DFT results

Within DFT-LDA, single-layer CuInP₂S₆ with the CuInP₂S₆ structure (biaxial strain ε = +4%, optimized from a polar starting geometry, P↑) (remark: the same calculation in r2SCAN+rVV10 missed its lab check) is found to have a height of the mobile cation above the layer's middle of 1.348 Å.